Calculated properties

crystal	symmetry	functional	fundamental gap from vertex-corrected quasiparticle self-consistent GW [eV]	minimum direct band gap from QSGW with vertex corrections [eV]
LiSbS2	R-3m, rhombohedral	QSGW with the vertex	1.56	1.61
BaHI	P4/nmm, tetragonal	QSGW with the vertex	4.60	4.60
LiClO3	P1, triclinic	QSGW with the vertex	7.89	8.07
TaRhSn	F-43m, cubic	QSGW with the vertex	1.30	1.67